Formula, Space group, Case, Theory, Remark, Result
rutile GeO2, P42/mnm, As on Ge's site next to a vacancy of Ge, HSE06 hybrid DFT, As_Ge–v_Ge can rearrange into a lower defect, net spin magnetic moment m_s at defect charge -2 1 μB; net spin magnetic moment m_s at defect charge -3 0 μB
hexagonal La2O3, P-3m1, Ge on La's site next to Hf on La's site, HSE06 hybrid DFT, -, net spin magnetic moment m_s at defect charge +2 0 μB
monoclinic HfO2, P21/c, vacancy of Hf next to interstitial Li, HSE06 hybrid DFT, the host may rearrange around v_Hf–Li_i(+1), net spin magnetic moment m_s at defect charge +1 0 μB
beta-gallium sesquioxide, No. 12, Ca–F defect pair (CaGa–FO), HSE06 hybrid DFT, -, net spin magnetic moment m_s at defect charge +1 1 μB; net spin magnetic moment m_s at defect charge 0 0 μB